First-principles data

Ti (space group Fm-3m, no. 225)
functional: PET-OMAD-S (machine-learned potential)
elastic constant C11: 87.37 GPa
elastic constant C12: 103.5 GPa
elastic constant C44: 50.33 GPa

GeBiSbSe4, freestanding sheet
functional: HSE06 hybrid DFT
electron affinity: 4.68 eV

TiRu2IrO8 (space group P2/m, no. 10), +1.6% uniaxial deformation along [100]
functional: r²SCAN+rVV10
calculated band gap: 0.00 eV

Bi4SeS5 (space group P21/m)
functional: PBE0@PBE
calculated band gap: 2.28 eV